Calculated properties

Within PBEsol, Ga3AlN2As2 [Cmm2] (+1% biaxial strain in the (001) plane, other dimensions held) is found to have a density of states within about 0.2 eV of the Fermi level of 0.128 states/eV per atom, an energy relative to the unstrained cell of 2.209 meV/atom and a mean in-plane stress, positive in tension of 2.269 GPa.
hexagonal CuNi [P-6m2] was studied in PBEsol (remark: doubtful: the k-mesh, or the interpolation on it, may be too coarse), where its density of states within about 0.2 eV of the Fermi level equals 0.833 states/eV per atom and its mean Fermi velocity equals 3.442 10⁵ m/s.
Within r²SCAN+rVV10, monoclinic RuZrGe2Si2 [C2] (remark: doubtful) is found to have a density of states within about 0.2 eV of the Fermi level of 0.203 states/eV per atom.
Within PBEsol, Ni2PCl [P3m1] is found to have a density of states within about 0.2 eV of the Fermi level of 0.923 states/eV per atom, a spin polarisation near the Fermi level of -44.21 % and a largest spin moment on one atom of 0.403 μB.
rhombohedral RuBiO3 [R3m] was studied in PBEsol, where its density of states within about 0.2 eV of the Fermi level equals 0.580 states/eV per atom, its spin polarisation near the Fermi level equals 0.74 % and its largest spin moment on one atom equals 0.295 μB.
rhombohedral Al2Se2Te [R3m] was studied in LDA, where its density of states within about 0.2 eV of the Fermi level equals 0.205 states/eV per atom.
hexagonal NbMoSe4 [P-6m2] (under an applied pressure of 6 GPa) was studied in PBE+rVV10L, where its density of states within about 0.2 eV of the Fermi level equals 0.432 states/eV per atom.
tetragonal AuInP2 [P-4m2] (using the InGaP2 cell parameters) was studied in PBE, where its density of states within about 0.2 eV of the Fermi level equals 0.458 states/eV per atom and its mean Fermi velocity equals 6.567 10⁵ m/s.
SiSb [P6/mmm] was studied in PBEsol, where its density of states within about 0.2 eV of the Fermi level equals 0.485 states/eV per atom and its mean Fermi velocity equals 13.47 10⁵ m/s.
orthorhombic Pt2GeSi [Pmc2_1] ((001) in-plane biaxial strain of -3%) was studied in r²SCAN, where its density of states within about 0.2 eV of the Fermi level equals 0.249 states/eV per atom, its energy relative to the unstrained cell equals 23.49 meV/atom and its mean in-plane stress, positive in tension equals -7.769 GPa.
Within PBE, rhombohedral Ni3Y2PCl [R3m] (uniaxial strain ∥ [0001]: +2%, transverse dimensions constant) is found to have a density of states within about 0.2 eV of the Fermi level of 0.514 states/eV per atom, an energy relative to the unstrained cell of 1.505 meV/atom and a uniaxial stress, positive in tension of 1.638 GPa.
Within r²SCAN, zinc-blende WC is found to have a density of states within about 0.2 eV of the Fermi level of 0.469 states/eV per atom and a mean Fermi velocity of 4.827 10⁵ m/s.